formula & symmetry & system & theory & remark & result \\
\hline
MnFe3PtPd & - & (110) film, about 8 Å thick (on the ordered crystal's own axes) & HSE06 & doubtful & E_vac − EF 4.72 eV \\
MnGeSe4 & P2/m & sheet, 2 layers & rVV10 & - & energy of cleavage 0.43 J/m² \\
tetragonal YScSn & P4/nmm & - & r²SCAN & - & electronic DOS in a window of about ±0.2 eV centered on the Fermi energy 0.718 states/eV per atom \\
AgIn4 & I4/m & (100) surface, 6.9 Å film & PBEsol & - & surface energy 0.45 J/m² \\
Ga8PAs7 & I-42m & Sn substituting for Ga (next to 3 As and 1 P), 1 in 16 & HSE06 & - & theoretical largest energy gap near the Fermi level 1.099 eV; theoretical highest occupied to lowest unoccupied eigenvalue gap 0.000 eV \\
orthorhombic Sc2ZnN & Cmcm & (001) surface plane, t_film = 13.3 Å & PBEsol & - & surface energy 1.51 J/m² \\
tetragonal Cs2CaF4 & I4/mmm & cesium-site barium (BaCs), sublattice concentration 1/10 & r²SCAN & - & a 4.523 Å; c 14.80 Å; average distance from the dopant site to its 9 nearest neighbors 2.817 Å; change in average atomic volume 1.036 % \\
monoclinic WTaAs3 & C2/m & (100) surface plane, t_film = 22.1 Å & PBEsol & - & E_vac − EF 4.96 eV \\